DFT results

formula, space group, system, functional, remark, result
HgO, R3m, on the lattice of CdO, r²SCAN, -, "⟨dNN⟩ 2.190 Å; ⟨dNN⟩ (Hg site, 4-fold coordination) 2.208 Å"
pyrite-type palladium diselenide, -, "uniaxial [010] strain of +2%, laterally clamped", GGA-PBEsol, -, ⟨dNN⟩ 2.488 Å; minimum first-shell coordination distance d_min of Pd 2.579 Å; largest Pd–ligand distance in the first coordination shell 2.618 Å
Cd2SnS2Te, P-3m1, fixed Pb2SnS2Te cell, r²SCAN, -, "⟨dNN⟩ 3.004 Å; ⟨dNN⟩ (Cd site, 6-fold coordination) 3.047 Å"
Cd3BeS2Te2, Pm, "(001)-plane biaxial strain: +1.5%, cell clamped out of plane", HSE, -, ⟨dNN⟩ 2.435 Å; minimum first-shell coordination distance d_min of Te 2.464 Å; largest Te–ligand distance in the first coordination shell 2.914 Å
mu-Ta7Co6, -, "uniaxial [0001] strain of +3%, laterally clamped", r²SCAN, -, ⟨dNN⟩ 2.572 Å; minimum first-shell coordination distance d_min of Co 2.413 Å; largest Co–ligand distance in the first coordination shell 3.026 Å
Rb4RuO4, C2/m, fixed Cs4RuO4 cell, r²SCAN, -, ⟨dNN⟩ 2.322 Å; avg. 1NN shell distance (Rb site) 3.003 Å
SrRhO6Br, P312, -, HSE, doubtful: two programs disagree under PBEsol, "⟨dNN⟩ 1.903 Å; ⟨dNN⟩ (Br site, 6-fold coordination) 1.805 Å"
IrCoCu2Al6, P3m1, +2.25% shear strain between [0001] and [1-100], r²SCAN, -, ⟨dNN⟩ 2.433 Å; minimum first-shell coordination distance d_min of Ir 2.413 Å; largest Ir–ligand distance in the first coordination shell 2.844 Å
GaAl3BP5, R3m, "(10-10)-plane biaxial strain: +1%, cell clamped out of plane", r²SCAN, -, ⟨dNN⟩ 2.255 Å; minimum first-shell coordination distance d_min of B 1.982 Å; largest B–ligand distance in the first coordination shell 1.982 Å
CaS2C2O6H6, R-3, on the lattice of CaS2C2O6F6, rev-vdW-DF2, -, ⟨dNN⟩ 1.346 Å; avg. 1NN shell distance (H site) 1.099 Å
TlCuSe, P6_3/mmc, fixed KCuSe cell, r²SCAN, -, "⟨dNN⟩ 2.735 Å; ⟨dNN⟩ (Tl site, 12-fold coordination) 3.404 Å"
MnC2N2S2, C2/m, magnetic ordering: 120° spiral, rev-vdW-DF2, -, ⟨dNN⟩ 1.430 Å
Y2Sc2BiSe3, Cmmm, fixed Y2Sc2BiTe3 cell, r²SCAN, -, "⟨dNN⟩ 2.976 Å; ⟨dNN⟩ (Se site, 6-fold coordination) 3.000 Å"
Na4ZnP2, R-3m, fixed Na4ZnAs2 cell, HSE, -, ⟨dNN⟩ 2.674 Å; avg. 1NN shell distance (P site) 2.234 Å
NaLa2TaO6, P2_1/c, "(001)-plane biaxial strain: -1.5%, cell clamped out of plane", HSE, -, ⟨dNN⟩ 2.081 Å; minimum first-shell coordination distance d_min of O 1.969 Å; largest O–ligand distance in the first coordination shell 1.989 Å
Pb2LaBiO6, C2/m, fixed Ba2LaBiO6 cell, r²SCAN, -, "⟨dNN⟩ 2.249 Å; ⟨dNN⟩ (Pb site, 5-fold coordination) 2.624 Å"
SnSi6C3Ge4, Cm, "+1.5% uniaxial strain along [100], other dimensions held", GGA-PBEsol, -, ⟨dNN⟩ 2.145 Å; minimum first-shell coordination distance d_min of Ge 2.319 Å; largest Ge–ligand distance in the first coordination shell 2.777 Å
HfZr2Pt4Ge4, Immm, on the lattice of HfZr2Ni4Ge4, r²SCAN, -, "⟨dNN⟩ 2.466 Å; ⟨dNN⟩ (Pt site, 10-fold coordination) 2.656 Å"
Pd2NCl, P-6m2, fixed Cu2NCl cell, rev-vdW-DF2, -, ⟨dNN⟩ 2.092 Å; avg. 1NN shell distance (Pd site) 2.003 Å
ST12 germanium, -, "(001)-plane biaxial strain: +1%, cell clamped out of plane", HSE, -, ⟨dNN⟩ 2.500 Å; minimum first-shell coordination distance d_min of Ge 2.500 Å; largest Ge–ligand distance in the first coordination shell 2.522 Å
CuIn2SbSe2, I-4m2, fixed CuIn2AsSe2 cell, r²SCAN, -, "⟨dNN⟩ 2.516 Å; ⟨dNN⟩ (Sb site, 4-fold coordination) 2.717 Å"
Ti2GaC, R3m, "uniaxial [1-100] strain of +2%, laterally clamped", r²SCAN, -, ⟨dNN⟩ 2.291 Å; minimum first-shell coordination distance d_min of Ti 2.096 Å; largest Ti–ligand distance in the first coordination shell 2.147 Å
Hf8V, I4/mmm, on the lattice of Ta8V, GGA-PBEsol, -, ⟨dNN⟩ 2.762 Å; avg. 1NN shell distance (Hf site) 2.938 Å
Sn3PbO8, Immm, on the lattice of Mo3PbO8, r²SCAN, -, "⟨dNN⟩ 2.060 Å; ⟨dNN⟩ (Sn site, 6-fold coordination) 2.072 Å"
CdBAsO5, P3_121, fixed CaBAsO5 cell, HSE, -, "⟨dNN⟩ 1.650 Å; ⟨dNN⟩ (Cd site, 10-fold coordination) 2.646 Å"
Sc8C2N2Se3S, C2/m, "(001)-plane biaxial strain: -4.5%, cell clamped out of plane", r²SCAN, -, ⟨dNN⟩ 2.344 Å; minimum first-shell coordination distance d_min of N 2.250 Å; largest N–ligand distance in the first coordination shell 2.277 Å
CuAs2O6, P-1, "uniaxial [010] strain of -2.4%, laterally clamped", HSE06+D3, -, ⟨dNN⟩ 1.729 Å; minimum first-shell coordination distance d_min of Cu 1.883 Å; largest Cu–ligand distance in the first coordination shell 1.986 Å
MgCd3Ga5, Fmm2, +3.6% [100]/[001] shear strain, r²SCAN, -, ⟨dNN⟩ 2.906 Å; minimum first-shell coordination distance d_min of Mg 2.922 Å; largest Mg–ligand distance in the first coordination shell 3.082 Å
Ru6Ag6CuNi3, Fmm2, +6.75% [001]/[100] shear strain, r²SCAN, -, ⟨dNN⟩ 2.571 Å; minimum first-shell coordination distance d_min of Cu 2.595 Å; largest Cu–ligand distance in the first coordination shell 2.955 Å
Li2MnCl4, I-42m, magnetic ordering: 120° spiral, GGA-PBEsol, -, ⟨dNN⟩ 2.339 Å
In7GaSe4S4, P3m1, "uniaxial [0001] strain of +1.5%, laterally clamped", HSE06+D3, -, ⟨dNN⟩ 2.559 Å; minimum first-shell coordination distance d_min of In 2.525 Å; largest In–ligand distance in the first coordination shell 2.800 Å
Zr3Bi2Sb, Cmcm, "uniaxial [010] strain of -4.5%, laterally clamped", r²SCAN, -, ⟨dNN⟩ 2.908 Å; minimum first-shell coordination distance d_min of Bi 2.892 Å; largest Bi–ligand distance in the first coordination shell 3.262 Å